Computed values

| compound | system | theory | remark | result |
|---|---|---|---|---|
| the aqueous equilibrium [V(H2O)6]³⁺ + HPO4²⁻ ⇌ [V(H2PO4)(OH)(H2O)4]⁺ + H2O | ligand, in any protonation state: phosphate | ωB97M-V/SMD//B3LYP-D4 with 12 explicit outer waters | this method missed its lab check; the method's mean absolute error on like measurements is 2.5 log units | log₁₀ K_bind (25 °C) 5.2; standard free energy of reaction (ΔG°_r, 25 °C) -29.4 kJ mol⁻¹ |
| aqueous-phase reaction [Pb(NH3)(H2O)5]²⁺ + NH3 → [Pb(NH3)2(H2O)3]²⁺ + 2 H2O | - | PBE0-D3(BJ)/SMD//B3LYP-D4 with 12 explicit outer waters | the same calculation in ωB97M-V/SMD missed its lab check; the method's mean absolute error on like measurements is 3.3 log units | log₁₀ K_bind (25 °C) 3.5 |
| the aqueous equilibrium [Fe(C2O4)(H2O)4] + C2O4²⁻ ⇌ [Fe(C2O4)2(H2O)2]²⁻ + 2 H2O | ligand, in any protonation state: oxalate | r2SCAN-D4/SMD//B3LYP-D4 with 12 explicit outer waters | the same calculation in ωB97M-V/SMD missed its lab check; the method's mean absolute error on like measurements is 2.9 log units | log₁₀ K_bind (25 °C) 4.3 |
| anation of [CeF2(H2O)6]⁺ by F⁻ to form [CeF3(H2O)4] + 2 H2O in aqueous medium | - | PBE0-D3(BJ)/SMD//B3LYP-D4 with 12 explicit outer waters | the same calculation in ωB97M-V/SMD missed its lab check; the method's mean absolute error on like measurements is 3.3 log units | log₁₀ K_bind (25 °C) 0.9 |
| displacement of 2 H2O from aqueous [Mo(H2O)6]³⁺ by one C2H6O7P2²⁻ ion to form [Mo(C2H6O7P2)(H2O)4]⁺ | ligand, in any protonation state: 1-hydroxyethane-1,1-diphosphonate | ωB97M-V/SMD//B3LYP-D4 with no outer waters | this method missed its lab check; the method's mean absolute error on like measurements is 9.3 log units | log₁₀ K_bind (25 °C) 22.6; standard free energy of reaction (ΔG°_r, 25 °C) -129.2 kJ mol⁻¹ |